Simulation summary

Formula & Symmetry & System & Functional & γ$_{surf}$ [J/m²] \\
\hline
TiNbMo2 & Imm2 & (010) surface, 4.5 Å film & r²SCAN & 2.6 \\